Computed values

Calculations on kesterite-type copper zinc tin sulfide (uniaxial strain ε = +1% along [001]) with HSE12s yield a computed smallest direct gap of 1.749 eV, an energy relative to the unstrained cell of 0.324 meV/atom and a uniaxial stress, positive in tension of 0.517 GPa.